Calculated properties

At the r²SCAN+rVV10 level, OsPdS3 (P-1) shows a magnetic moment per atom of 0.00 μB per atom.
According to r2SCAN, GaSi2V (P4/nmm) has a magnetic moment per atom of 0.00 μB per atom.
At the r²SCAN+rVV10 level, BiIrO3 (Pnma) shows a magnetic moment per atom of 0.00 μB per atom.
At the r2SCAN level, C4Hf4Nb (I4/m) shows a magnetic moment per atom of 0.00 μB per atom.
At the r2SCAN level, Al2B5 (P6/m) shows a magnetic moment per atom of 0.00 μB per atom.
At the HSE06 level, HgCoF6 (Fm-3m) shows a magnetic moment per atom of 0.00 μB per atom.
At the r²SCAN+rVV10 level, Au2Ir2Te5 (P2_1/m) shows a magnetic moment per atom of 0.00 μB per atom.
According to r2SCAN, Mn4Nb2Si5 (Ibam) has a magnetic moment per atom of 0.00 μB per atom.
At the r²SCAN+rVV10 level, Au2CdGeTe4 (I-4) shows a magnetic moment per atom of 0.00 μB per atom.
At the r²SCAN+rVV10 level, AlAs3Mn3 (P2_1/m) shows a magnetic moment per atom of 0.00 μB per atom.
According to r²SCAN+rVV10, Pt2Se6SnV (P2_1/m) (remark: the magnetic order is undecided) has a magnetic moment per atom of 0.12 μB per atom.
At the r2SCAN level, Rh5Sn3 (Pbam) shows a magnetic moment per atom of 0.00 μB per atom.